crystal & space group & case & theory & average outward breathing displacement of the defect's nearest neighbours [angstrom] & maximum displacement of a host atom from its unrelaxed position [angstrom] \\
\hline
CsBiSTe & R3m & neutral vacant sulfur site, cell size N$_{atoms}$ = 28 & r2SCAN & -0.059 & 0.090 \\
TiHf$_{2}$NbC$_{4}$ & R3m & neutral antisite titanium on the niobium sublattice, cell size N$_{atoms}$ = 32 & r2SCAN & -0.016 & 0.021 \\
Fr$_{3}$IrF$_{6}$ & Fm$\bar{3}$m & neutral vacant iridium site, cell size N$_{atoms}$ = 40 & r2SCAN & 0.201 & 0.637 \\
Mo$_{2}$IrRh & Pmm2 & neutral vacant molybdenum site (site 2 of 2), cell size N$_{atoms}$ = 32 & r2SCAN & -0.032 & 0.079 \\
PaP$_{2}$ & P4/nmm & neutral vacant protactinium site, cell size N$_{atoms}$ = 24 & r2SCAN & -0.100 & 0.300 \\
Pd$_{2}$AuSn & P4/mmm & neutral vacant gold site, cell size N$_{atoms}$ = 32 & r2SCAN & -0.052 & 0.107 \\
Y$_{5}$PdAl$_{4}$ & P4/mmm & neutral antisite yttrium on the aluminum sublattice (8-fold site), cell size N$_{atoms}$ = 40 & r2SCAN & 0.128 & 0.230 \\
HfZrSbAs & P6$_{3}$mc & neutral antisite antimony on the arsenic sublattice, cell size N$_{atoms}$ = 32 & r2SCAN & 0.142 & 0.155 \\
SnGe & R3m & neutral vacant germanium site (site 3 of 7), cell size N$_{atoms}$ = 42 & r2SCAN & -0.578 & 1.895 \\
Si$_{4}$GeSn$_{3}$ & R3 & neutral antisite tin on the germanium sublattice, cell size N$_{atoms}$ = 32 & r2SCAN & 0.142 & 0.157 \\
Pt$_{5}$Zn$_{6}$ & Immm & neutral antisite platinum on the zinc sublattice (12-fold site), cell size N$_{atoms}$ = 33 & r2SCAN & 0.011 & 0.176 \\
WMo$_{9}$Ge$_{6}$ & C2 & neutral antisite tungsten on the germanium sublattice (next to 9 Mo and 1 W), cell size N$_{atoms}$ = 32 & r2SCAN & 0.020 & 0.113 \\